At the r2SCAN meta-GGA level, a Zn atom (bonded to 4 O; 3.83 Å from the defect) at interstitial H (charge -1; as H on metal; nearest metals Zn at 1.8 Å, In at 1.9 Å, In at 2.3 Å, Zn at 2.8 Å and Zn at 3.2 Å) in a-InZnO (In:Zn = 1:2) (remark: not checked against measurements; a learned potential made the glass; usually not the lowest form at this charge; includes a lasting rearrangement of the glass; without the cell's charged background, about 0.2 eV higher per unit of positive charge; with the core hole its sign may differ) shows a Zn 1s BE shift (initial state only) vs. mean Zn BE of the defect-free film of -0.09 eV and an initial-state zinc 1s core-electron binding energy minus that of the same atom without the defect of 0.09 eV.